Calculated properties

* C11H12ClNO3 (P-1): HSE06 calculated least direct gap 3.61 eV, calculated band gap with spin-orbit coupling 3.55 eV
* NaAg3F6 (Amm2): HSE06 calculated least direct gap 0.77 eV
* (H3O)2SO4·6H2O (Cc): r2SCAN+rVV10 calculated least direct gap 5.88 eV
* NpRhAgO6 (P-31c): HSE06 calculated least direct gap 0.11 eV
* CsMn2V2O7Cl (Pma2): HSE06 calculated least direct gap 3.19 eV
* RuRhNiO6 (P-31c): HSE06 calculated least direct gap 0.90 eV
* PuNa4O4 (C2/m): HSE06 calculated least direct gap 2.64 eV
* cubic zirconium pyrovanadate (Pa-3): GW (G₀W₀@r2SCAN) calculated least direct gap 4.68 eV, quasiparticle weight at valence top 0.72, quasiparticle weight at conduction bottom 0.74, calculated band gap with spin-orbit coupling 4.65 eV, calculated least direct gap with spin-orbit coupling 4.68 eV; vs expt.: optical gap = 2.05 eV (ceramic, 298 K, UV-vis absorption)